First-principles data

non-crystalline Si<sub>3</sub>N<sub>4</sub> with 4.3 surface NH<sub>2</sub> and 4.3 surface NH per square nanometer, dicarbonyl(cyclopentadienyl)(ethyl)ruthenium adsorbed, 1.16 nm² supercell, gas pressure 10 Pa / transition-state theory on optB88-vdW//r²SCAN+rVV10 (remark: not checked against measurements; one patch of a glass that a learned potential made; the slab has a lower form) / log10 of the equilibrium fractional coverage by the intact molecule, ignoring reactions (250 °C): -5.6